Simulation summary

surface step Rh(CH₂CHCH₂)₃* + H* → Rh(CH₂CHCH₂)₂* + CH₃CHCH₂* on the (211) face of rhodium / r²SCAN+rVV10//rev-vdW-DF2 (remark: the same calculation in rev-vdW-DF2 missed its lab check; the saddle is only one stage's, and another may be higher; DFT didn't follow the whole path; the slab's lower magnetic state isn't used) / E_act vs. separately adsorbed reactants 1.14 eV
RP Ba₂TiO₄, (001) film at 0% biaxial strain, space group Fmm2, the ideal Ruddlesden-Popper cell's axes a ≤ b, single domain at 0 K and fixed strain / r²SCAN+rVV10 with PBEsol's Born charges and ε∞ (remark: this method missed its lab check; functionals disagree on whether it's polar; the cell is polar, so this may be a frozen ferroelectric's response) / out-of-plane dielectric constant between fields of ±1 MV/cm 19.8 / field-induced polarization perpendicular to the film at 1 MV/cm 1.67 μC cm⁻² / ESD (1 MV/cm, field normal to film) 0.84 J/cm³
amorphous HfO2 with 6.7 OH per nm², HfCl4 adsorbed on a full inhibitor layer of methanesulfonic acid (bound by MeSO3H + OH* → CH3SO3* + H2O; 4.2 per nm²), less one molecule per cell,, 1.19 nm² cell, gas at 10 Pa / transition-state theory on ωB97M-V//r²SCAN+rVV10 (remark: not checked against measurements; one patch of a glass that a learned potential made; the reference layer relaxed to a lower form; with estimated vibrations) / log10(equilibrium coverage) of the molecularly adsorbed species at 250 °C, as a fraction of sites and with reactions neglected -0.6
monoclinic HfO₂, space group P21/c, doped with yttrium (6.25% of cation sites) and containing 1.56% compensating oxygen vacancies, coherent with the (111) plane of the polar phase at +3% biaxial strain, in its own most stable orientation, one SQS supercell (Hf₃₀Y₂O₆₃) / r²SCAN (remark: not checked against measurements) / εr^S (static, mean) 18.8 / strain-clamped static relative permittivity normal to the film, long axis at about 55° and twofold axis at about 55° to the normal, which lies in the obtuse angle 18.7 / direction-averaged optical permittivity 4.59 / smallest principal static relative permittivity, strain-clamped 15.5 / intermediate principal static dielectric constant (strain-clamped) 19.3 / largest principal low-frequency dielectric constant, clamped (fixed strain) 21.7